Calculated properties

In-Zn-O in the amorphous phase (In:Zn at. ratio 1:5), O atom (bonded to 4 Zn; 2.67 Å from the defect) at an O vacancy (charge 0; the missing O was bonded to 1 In and 3 Zn; nearest metals In at 2.1 Å, Zn at 2.2 Å, Zn at 2.5 Å, Zn at 2.7 Å and Zn at 3.1 Å) / r2SCAN meta-GGA (remark: such values missed their lab check; a learned potential made the glass; it may ionize in a larger cell) / ¹⁷O QCC (C_Q) -2.10 MHz / electric field gradient asymmetry parameter 0.47
pristine Ti(0001), C atom (in C2H3O; bonded to 3 H and C) of reacted acetic acid (split into C2H3O (on Ti) and OH (on Ti)), adsorbed at an areal density of 0.84/nm² / r2SCAN ΔSCF on r2SCAN+rVV10 geometries (remark: its lab check passed, but had no case like this; other products may be lower) / C 1s core-level binding energy relative to E_F (calibrated against one experimental peak) 285.02 eV
amorphous InGaZnO4 with 6.9 OH per nm², band of the umbrella of CH3 bonded to C (mixed with the wag of CH2 bonded to C and N; 2 modes per cell) at the reacting site before the step O-H* + O-SiH2(NEt2)* → (O)2SiH2* + HNEt2 (earlier: SiH2(NEt2)2 binds at O-H and loses NEt2 as HNEt2), 1.2 nm² cell / r2SCAN+rVV10 (remark: not checked against measurements; one small patch, and a learned potential made the glass) / infrared intensity per cell for polarization perpendicular to the surface 0.7 km/mol
gaseous WO2, name: tungsten dioxide / B2GP-PLYP-D3(BJ)//ωB97X-D3(BJ) (remark: this method's mean absolute error is over its lab check's limit; spin-contaminated) / electron affinity E(optimized neutral) − E(optimized anion) 1.96 eV
Aurivillius-phase SBT (Cmc21, #36), Ir_{Sr} center / HSE06 hybrid DFT / zero-phonon transition energy for electron capture by the q = +2 defect 2.44 eV / relaxation energy E_rel (electron capture, initial charge +2) 1.42 eV / average phonon energy for electron capture in charge state +2 58 meV / classical NMP barrier (e⁻ capture, initial charge state +2) 0.18 eV / PL peak position for radiative electron capture by the +2 charge state 1.02 eV / emission bandwidth at 300 K for electron capture by a center of charge +2 0.75 eV
low-cristobalite SiO2(101) carrying 4.9 single (Q³) SiOH groups per 100 Å², reaction O-AsCl2* + H2O → O-AsCl(OH)* + HCl (co-reactant's ligand exchange; following O-H* + AsCl3 → O-AsCl2* + HCl; the grafted As is bonded to one O of the surface), simulation box cross-sectional area: 1.63 nm2 / transition-state theory on HSE06-D3(BJ)//r2SCAN+rVV10 (remark: r2SCAN+rVV10 missed its lab check on barriers; a higher saddle may lie on the way; the products lie above the transition state) / log10 of the first-order rate constant in s⁻¹ for barrier crossing from the adsorbed state at 300 °C 3.8 / log10 of the first-order rate constant in s⁻¹ for barrier crossing from the adsorbed state at 400 °C 5.1
bare Mo(110), band of the bend of CH bonded to two C and two Mo (the 7th highest in wavenumber of 7 such; 3 modes per cell) at the reacting site before the step C5H5* + H* → CpH (earlier: CpH dissociates at a bond to H), 1.1 nm² cell / DFT (PBEsol) (remark: not checked against measurements) / infrared intensity per cell for polarization perpendicular to the surface 5.8 km/mol
theta-aluminium oxide, V_{Al}-mediated Y_{Al} diffusion, path: the lowest for long-range travel along one line, charge -3 / DFT (PBEsol) (remark: not checked against measurements) / migration barrier E_m 2.94 eV
ZB indium(III) phosphide, Be_{In}–Sn_{In} center, energetically preferred configuration in each charge state / r2SCAN meta-GGA / defect relaxation volume for q = 0 -24.6 Å3 / minimum dE_f/dε over defect orientations for biaxial tensile strain in the (001) plane, charge state 0 93 meV/% / maximum dE_f/dε over defect orientations for biaxial tensile strain in the (001) plane, charge state 0 99 meV/% / dE_f/dε for uniaxial stress ∥ [110] (ε > 0 in tension, q = 0, min. over orientations) 46 meV/% / strain derivative of the defect formation energy for uniaxial stress along [110] (tensile strain positive), charge state 0, maximum over defect orientations 49 meV/%
MeCpH adsorbed on Al-terminated D023-ZrAl3(110), MeCpH: 1-methylcyclopentadiene / r2SCAN+rVV10//rev-vdW-DF2 (remark: the same calculation in rev-vdW-DF2 missed its lab check on binding energies) / harmonic Gibbs free energy of adsorption at 10 Pa and 200 °C 0.22 eV / harmonic Gibbs free energy of adsorption at 10 Pa and 300 °C 0.50 eV / harmonic Gibbs free energy of adsorption at 10 Pa and 400 °C 0.77 eV
amorphous In-Ga-Zn oxide (In:Ga:Zn = 3:2:1), O atom (bonded to 1 In and 2 Ga; 3.91 Å from the defect) at an O vacancy (charge +2; the missing O was bonded to 2 In, 1 Ga and 1 Zn; nearest metals Ga at 2.0 Å, In at 2.1 Å, Zn at 2.2 Å, In at 2.2 Å and In at 3.4 Å) / HSE06 on r2SCAN geometries (remark: such values missed their lab check; a learned potential made the glass) / ¹⁷O QCC (C_Q) 4.40 MHz
product complex of the gas-phase protolysis Hf(N(CH3)2)4 + (CH3)3CNH2 → Hf((CH3)3CNH)(N(CH3)2)3 + HN(CH3)2, total electron spin 0 / PBE0-D3(BJ)//ωB97X-D3(BJ) (remark: not checked against measurements) / enthalpy relative to the separated reactants at 298 K -58.9 kJ mol⁻¹
Si2Cl6 decomposition (Si2Cl6* → 2 SiCl3*) on Si-terminated CoSi2(111) predosed with 5.4 CH2CHCH2 per nm², slab area 1.12 × 10⁻¹⁴ cm² per cell / RPBE//rev-vdW-DF2 (remark: the surface itself rearranges; no saddle, and the path may rise further; the reactant is unbound in this method, so this means little) / peak energy of the proposed reaction pathway with respect to the adsorbed reactant 2.54 eV
V on Si's site with added H near the interface of nitrided SiO2 on the polar faces of 4H-SiC, 3.1 Å into the 4H-SiC from interface 1, the Si face, (0001), of 4H-SiC against nitrided SiO2 / HSE06 hybrid DFT (remark: one site in one model; shallow levels aren't counted) / lowest-formation-energy charge state with the Fermi level at the valence band edge of 4H-SiC 2 e / lowest-formation-energy charge state at the 4H-SiC conduction band minimum -2 e
rearranged form of amorphous Si3N4 with F and NH, after adsorbing 6.9 HF per nm², removal of one surface atom as SiF4(g), 1.16 nm² cell / r2SCAN+rVV10 (remark: not checked against measurements; a rebuilt layer, which a real surface needn't reach; an upper bound; one patch of a glass that a learned potential made) / removal energy at the easiest site found, with any ligands taken from the surface 3.70 eV
In-Ga-O in the amorphous phase (In:Ga at. ratio 1:2), Ga atom (neighbours O at 1.88, 1.89, 1.93 and 2.16 Å; H at 1.61 Å; nearest metal In at 2.99 Å; 1.61 Å from the defect) at an O vacancy holding two H (charge 0; as two H on metals; the missing O was bonded to 3 Ga; nearest metals Ga at 1.9 Å, Ga at 2.3 Å, Ga at 2.7 Å, Ga at 3.0 Å and Ga at 3.3 Å) / LAK on r2SCAN geometries (remark: such values missed their lab check; a learned potential made the glass; includes a lasting rearrangement of the glass) / C_Q(⁷¹Ga) -18.6 MHz / electric field gradient asymmetry parameter 0.55
the reactant complex of the gas-phase silylation ReCl5 + SiH2Cl2 → Re(SiHCl2)Cl4 + HCl, triplet / ωB97M-V//ωB97X-D3(BJ) (ωB97X-V for some structures) (remark: not checked against measurements; strong spin-orbit coupling is left out) / enthalpy relative to the separated reactants at 298 K -13.3 kJ mol⁻¹
gas-phase ligand exchange Pt(CH3)2(cod) + Al(N(CH3)2)3 → Pt(N(CH3)2)(CH3)(cod) + Al(N(CH3)2)2(CH3), cod: 1,5-cyclooctadiene / PW6B95-D3(BJ)//ωB97X-D3(BJ) (remark: not checked against measurements) / H(products) − H(reactants) at 298 K 77.3 kJ mol⁻¹
amorphous In2O3, O atom (bonded to 3 In at 2.02 to 2.12 Å) (the lower in coupling of 2 such), quenched structure 6, no defects / r2SCAN with semicore states (remark: such values missed their lab check; a learned potential made the glass) / ¹⁷O QCC (C_Q) 5.27 MHz
addition reaction Ir(acac)(g) + CH4(g) → IrH(acac)(CH3)(g), acac: acetylacetonate / PW6B95-D3(BJ)//ωB97X-D3(BJ) (remark: the same calculation in ωB97M-V missed its lab check on activation energies) / relative enthalpy ΔH of the singlet TS in step 2 of 2 at 298 K (separated reactants as zero) -73.1 kJ mol⁻¹
ZnO:I (P6₃mc) with [I] = 5.9×10²⁰ cm⁻³ (1.39% of O sites), non-SOC calculation, ordered array of neutral impurities, host at its undoped r2SCAN lattice constants / LAK on r2SCAN geometries (remark: not checked against measurements) / Fermi level position above the CBM 0.832 eV
ordered Hf0.5Zr0.5O2 (Pc, #7), Ga_{Hf}–W_{Hf} center, polar orthorhombic phase, Hf and Zr in alternate (001) planes, charge 0, spin 1/2, about C1 symmetry, nucleus: Zr with 7 O at 2.06 to 2.27 Å, 3.39 Å from the atom with the most spin / HSE06 hybrid DFT (remark: hardly checked against measurements for such a metal; the isotropic part is numerically unsure by about 3 MHz; the isotropic part lacks core polarization) / isotropic hyperfine parameter a for zirconium-91 -8.75 MHz
aqueous conversion of [LaCl2(OH)(H2O)4] (distorted pentagonal bipyramidal, singlet) to [LaCl2(OH)(H2O)5] (dodecahedral, singlet), H₂O(l) used to balance the equation / LC-ωPBE-D3(BJ)/SMD//B3LYP-D4 with no outer waters (remark: not checked against measurements) / standard Gibbs energy change (ΔG°, 25 °C) 10.1 kJ mol⁻¹
gas-phase dissociation Zr(NMe2)2 → Zr(NMe2) + NMe2 / CCSD(T)//ωB97X-D3(BJ) (remark: not checked against measurements; a ground state's spin is unsure) / ΔE_diss(0 K) 3.84 eV
HCO on Si-terminated Mo3Si(110) with 17.7 preadsorbed Si atoms per nm², slab area 1.35 × 10⁻¹⁴ cm² per cell / rev-vdW-DF2 (remark: the surface itself rearranges; the search may have missed a lower arrangement of the layer) / d_min(C–Si), adsorbate C to surface Si 1.98 angstrom / d_min(O–Si), adsorbate O to surface Si 1.70 angstrom / C–H bond length in the adsorbate 1.10 angstrom / C–O bond length in the adsorbate 1.41 angstrom
iridium monosilicide (Pnma, #62), Ru_{Ir} center / RPBE on r2SCAN geometries (remark: not checked against measurements) / dissolution energy of Ru with elemental bulk Ru and Ir as reference states 0.35 eV
arsenic-doped γ-InSe, R3m, with As substituting for 6.25% of the Se atoms (1.1×10²¹ /cm³), bulk vdW solid, neutral dopant array, 3-fold In-coordinated site in the lower half of the layer (z), undoped-host lattice parameters from r2SCAN+rVV10, site point group 3m, SOC off / LAK on r2SCAN+rVV10 geometries (remark: not checked against measurements; another form is close in energy, and other methods may prefer it) / VBM shift upon doping, with host-core alignment 0.245 eV / Bloch character retained by the valence band edge 92 % / percentage contribution of arsenic to the valence band maximum (VBM) 9.2 % / shift of the conduction band minimum on doping, referenced to the host atomic cores 0.090 eV / spectral weight retained by the conduction band edge 95 % / As-projected weight of the conduction-band edge 1.5 %
the gas-phase oxidative addition CuI + CH4 → CuH(CH3)I / ωB97X-D3(BJ) (remark: a species has a lower, rearranged form; a species is a high-lying triplet, not what would really form) / entropy change of the reaction at 298 K and 1 bar -79.6 J/(mol K) / ZPE correction to ΔH_rxn -16.8 kJ mol⁻¹
SiO2/Si(111) stack, O atom (bonded to 2 Si at 1.64 to 1.66 Å with an angle of 137°; 1.7 Å from the defect's centre; 1.9 Å into the amorphous SiO2 from the interface) at a Si dangling bond (backed by two O and one Si) (charge 0; spin moment 1 μB; 1.4 Å into the amorphous SiO2 from the interface) in a stack / PBEsol ΔSCF on HSE06 geometries (remark: atoms' shifts narrowly missed their lab check; one small model of the interface) / initial-state part of ΔE_B(O 1s) w.r.t. the mean E_B of interior sites in amorphous SiO2 with the defect absent 0.29 eV / final-state shift ΔE_FS(O 1s) vs. the mean line inside a-SiO2 without the defect -1.13 eV
monoclinic hafnium dioxide, S_{O}–V_{O} center, O sites: CN = 3 to Hf, d_avg = 2.08 Å, and CN = 3 to Hf, d_avg = 2.08 Å, M = 1 μB (q = +3), 0 μB (q = +2), metastable at q = +2 / HISS (remark: it has rearranged away from the named sites; one charge is never the lowest (negative U); this method missed its lab check) / (2+/3+) defect level above the top of the valence band 1.59 eV / (2+/3+) defect level below the bottom of the conduction band 4.98 eV
RuTi (Pm-3m, #221), Mg_{Ti} center / RPBE on r2SCAN geometries (remark: not checked against measurements; may not be converged with the cell's size) / dissolution energy of Mg with elemental bulk Mg and Ti as reference states 0.93 eV
zinc telluride (F-43m, #216), Cl_{Te}–H_{i} center, charge 0, C2v symmetry, local vibrational mode: the highest of 4, an asymmetric Zn-H-Zn stretch / PBEsol at r2SCAN's lattice (remark: rough, as the stretch pulls hard on its neighbours) / harmonic mode frequency ω (64-site supercell, Brillouin zone sampled at one point) 1417 cm^-1